First-principles data

Stillinger-Weber (force field) gives the (100) surface of CdZn4S5 in Imm2 (7.7 Å film) a surface formation energy of 1.12 J m-2.
SOGGA gives neutral antisite Co on the Ac sublattice in SnCoAc₂O₆ in No. 12 (30 atoms/cell) (remark: not the ground state) a net μ_spin per cell of 13 μB and a maximum local spin moment of 2.686 μB.
PBEsol predicts that neutral antisite Cd on the Hg sublattice (site 2 of 4) in Hg₄CdS₂Se₃ in No. 44 (vs. pure elements, 30 atoms/cell) has a formation energy of -0.85 eV.
vdW-DF-cx predicts that a neutral Sn vacancy in In9GaSn2 in P4/mmm (24-atom cell) has a D(E) averaged from about 0.4 eV below to about 0.4 eV above EF of 0.485 states/eV per atom.